germanium diffusion in the Cu lattice
functional: r²SCAN
remark: this method missed its lab check
Q (formation + migration): 1.75 eV